Calculated properties

formula	space group	case	theory	result
MgCo2Mn2O8	Imm2	-	r2SCAN+U	mean free path at which the normalized cumulative κph reaches 0.5 at 300 K in r²SCAN+U BTE calculations 159.6 nm; Γ_4ph/Γ_total of heat-carrying phonons at 300 K (r2SCAN+U, BTE) 1.8 %
orthorhombic BiCd2O6As	Cmc21	-	DFT (r2SCAN)	ρ_calc 7.09 g/cm³; energy above the lowest-energy combination of other phases -25 meV/atom; cohesion energy 3.81 eV/atom
monoclinic MoLaO4	C2/c	(010) face	r2SCAN+rVV10	E_surf 0.9 J/m^2
cubic Au3Lu3Sb4	I-43d	-	DFT (r2SCAN)	net spin moment 0.0 Bohr magnetons per atom